| formula | symmetry | method | remark | E_f [eV atom⁻¹] |
|---|---|---|---|---|
| ordered SrHf0.5Ti0.5O3 | Amm2 | vdW-DF-C09 | doubtful: it includes the strain energy of another functional's geometry | -3.62 |